Calculated properties

Compound; Case; Theory; Remark; Outward kinetic energy left to the HfCl3O once it has escaped (estimated after a recoil of 16.31 eV) [eV]; Outward kinetic energy left to the HfCl3O once it has escaped (estimated after a recoil of 17.21 eV) [eV]; Outward kinetic energy left to the HfCl3O once it has escaped (estimated after a recoil of 20.89 eV) [eV]; Outward kinetic energy left to the HfCl3O once it has escaped (estimated after a recoil of 29.3 eV) [eV]
chlorinated monoclinic HfO₂(1̄11) with 2.3 terminal Cl per nm² and 6.9 bridging Cl per nm²; recoil ejection of HfCl from the surface, collective outward-normal kick to HfCl including bridging ligands, 6 Hf-O, 1 Hf-Cl and 1 Cl-Hf surface bonds, Hf 2.88 Å below the highest atom, 1.31 nm² cell, 0 K; r²SCAN molecular dynamics; not checked against measurements; 0.90; 1.47; 3.09; 9.08